DFT results

Formula	Symmetry	Case	Method	Remark	Result
ordered LiTa₀.₅Nb₀.₅O₃	R3̄	-	DFT-PBEsol	doubtful	hole eff. mass (directional harmonic avg.) 1.764 m₀
NbMoReS₆	Cm	two-dimensional (2D) nanosheet, number of layers: 2	r²SCAN+D3(BJ)	-	hole eff. mass (directional harmonic avg.) 1.430 m₀
Bi2AlGaO6	R3	-	DFT-PBE	-	hole eff. mass (directional harmonic avg.) 1.849 m₀; G_VRH 48.20 GPa; VRH-averaged elastic modulus E 126.2 GPa; frequency of the highest optical mode at Γ in the computed cell 665.1 cm^-1; alloy formation enthalpy from the R3c parent compounds BiGaO₃ and BiAlO₃ 5.810 meV per atom; ν_H 0.310
PbSrHf₂O₆	P4/mmm	-	DFT-PBE	doubtful	hole eff. mass (directional harmonic avg.) 1.546 m₀
Mg₅CdTe₅Se	P31m	-	DFT-PBE	-	hole eff. mass (directional harmonic avg.) 0.488 m₀; alloy formation enthalpy from the P31m parent compounds Cd₆Te₅Se and Mg₆Te₅Se 4.507 meV per atom
ordered W₀.₂₅Mo₀.₇₅S₂	Cm	-	PBE+D3(BJ)	-	hole eff. mass (directional harmonic avg.) 0.670 m₀
GeBi₂Te₄	R3̄m	two-dimensional (2D) nanosheet, number of layers: 2	r²SCAN+rVV10	-	hole eff. mass (directional harmonic avg.) 0.268 m₀
In3Se2S	Cm	sheet, 2 layers	PBE+D3(BJ)	-	hole eff. mass (directional harmonic avg.) 6.494 m₀
ordered Na₀.₂₅Li₀.₇₅Ge₂N₃	Cm	-	DFT-PBEsol	doubtful	hole eff. mass (directional harmonic avg.) 3.014 m₀
MgCd₂In₂SiO₈	Cm	-	rSCAN	doubtful	hole eff. mass (directional harmonic avg.) 7.412 m₀
tetragonal SrTiO₃	I4/mcm	-	DFT-r2SCAN	doubtful	hole eff. mass (directional harmonic avg.) 1.301 m₀
Sn₃S₂Se₄	Cm	-	optB88-vdW	-	hole eff. mass (directional harmonic avg.) 0.651 m₀